Computed values

Within B3LYP-D4/C-PCM with no outer waters, [Ba(C2HO4)(H2O)7]+ in aqueous media (tricapped trigonal prismatic, singlet, ligand bound by 2 carboxyl O, protonated at carboxyl O; ligand, in any protonation state: oxalate) is found to have a O-H bond length of the most positive H of 0.985 Å, a zero-point energy of 518.4 kJ/mol and a coordination number of Ba of 9. Within B3LYP-D4/C-PCM with no outer waters, aqueous-phase [Sc(HSO4)(H2O)6]2+ (capped octahedral, singlet, ligand bound by 1 sulfuryl O, protonated at sulfuryl O; ligand, in any protonation state: sulfate) is found to have a O-H bond length of the most positive H of 0.972 Å, a zero-point energy of 471.4 kJ/mol and a coordination number of Sc of 7. Within B3LYP-D4/C-PCM with no outer waters, aqueous-phase [Y(C3H3O4)(H2O)7]2+ (square antiprismatic, singlet, ligand bound by 1 carboxyl O, protonated at carboxyl O; ligand, in any protonation state: malonate) is found to have a O-H bond length of the most positive H of 0.978 Å, a zero-point energy of 622.0 kJ/mol and a coordination number of Y of 8. Within B3LYP-D4/C-PCM with no outer waters, [BaF(OH)(H2O)4](aq) (roughly pentagonal pyramidal, singlet) is found to have a O-H bond length of the most positive H of 0.970 Å, a zero-point energy of 275.6 kJ/mol and a coordination number of Ba of 6. Within B3LYP-D4/C-PCM with no outer waters, [WF4(OH)(H2O)]− in water (octahedral, spin multiplicity 3) is found to have a O-H bond length of the most positive H of 0.973 Å, a zero-point energy of 117.9 kJ/mol and a coordination number of W of 6. Within B3LYP-D4/C-PCM with no outer waters, aqueous [Hf(C6H5O)(OH)5]²⁻ (octahedral, singlet, ligand bound by 1 phenolic O; ligand, in any protonation state: phenolate) is found to have a O-H bond length of the most positive H of 0.966 Å, a zero-point energy of 403.1 kJ/mol and a coordination number of Hf of 6. Within B3LYP-D4/C-PCM with no outer waters, [Mn(C4H3O6)(H2O)3]− in water (octahedral, sextet, ligand bound by 1 alcohol O and 2 carboxyl O, protonated at alcohol O; ligand, in any protonation state: L-tartrate) is found to have a O-H bond length of the most positive H of 0.971 Å, a zero-point energy of 394.0 kJ/mol and a coordination number of Mn of 6.